r²SCAN gives β-V3S a modulus of rigidity (G) of 101 GPa and an E of 263 GPa. r²SCAN gives ZrY4N5 (C2/m) (spin-orbit: if heavy) an electrical resistivity due to phonon scattering at 300 K in the direction of highest conductivity (r²SCAN plus any spin-orbit coupling correction) of 17.85 μΩ·cm, a resistivity along the most resistive direction divided by that along the least resistive (r²SCAN, any spin-orbit correction included) of 1.31, a phonon contribution to the resistivity at 77 K from Ziman's formula with the r2SCAN functional and any spin-orbit coupling (SOC) correction of 1.06 μΩ·cm, a r2SCAN phonon-limited temperature coefficient of resistivity α at 300 K with any correction for spin-orbit coupling of 0.476 % per K, a Drude relaxation time at 300 K (r2SCAN, with any spin-orbit correction) of 15.0 fs and a r2SCAN plasma energy including any spin-orbit correction of 4.04 eV. r2SCAN+rVV10 predicts that the (100) surface of AuIrTe4 (P2/m) has an E_vac − EF of 5.23 eV. r²SCAN gives BeHgTe2 (I-42d) a κ_lat along the a axis at 300 K from the phonon Boltzmann equation in r2SCAN of 1.71 W/m·K, a κ_lat,b (300 K, BTE, r2SCAN) of 1.71 W/m·K, a c-axis lattice thermal conductivity at 300 K from the Boltzmann transport equation with r2SCAN of 1.56 W/m·K, a phonon MFP at 50% of cumulative κL at 300 K from the Boltzmann transport equation with r2SCAN of 127.3 nm, an average lattice thermal conductivity κL at 300 K without isotope scattering (Boltzmann transport equation, r2SCAN) of 1.66 W/m·K and a fractional four-phonon contribution to the inverse lifetime of heat-carrying phonons at 300 K from Boltzmann transport theory at the r2SCAN level of 22.0 %. r²SCAN gives Ti3VC4 (R-3m) a formation energy from the elements of -0.88 eV atom⁻¹. HSE06+D3 predicts that NdSb3Te6 (R-3m) has a formation energy from the elements of -0.48 eV atom⁻¹. the Wannier-Mott model (on r2SCAN's masses and permittivity) predicts that Rb2Sn(OH)6 (R-3) has an exciton binding energy in the hydrogenic Wannier model of 0.726 eV and an exciton radius in the hydrogenic Wannier-Mott model of 3.7 Å. r²SCAN gives La5Ge5Si2 (C2/m) a bulk modulus of 69 GPa.